Computed values

Within DFT (LDA), tetragonal sodium tetrafluoridobromate(III) (space group I4̄, tetragonal) (remark: doubtful: it includes the strain energy of another functional's geometry) is found to have a formation enthalpy of -1.75 eV per atom.